{"compound": "trigonal KAgZrF6 (potassium silver zirconium fluoride)", "space_group": "No. 149", "system": "under 20 GPa", "method": "HSE06 hybrid DFT", "calculated direct gap Eg,dir [eV]": 4.537}
{"compound": "TaSi5Mo2Ru4", "space_group": "I4/mmm", "method": "PET-OMAD-S (machine-learned potential)", "formation energy from the elements [eV atom⁻¹]": -0.5}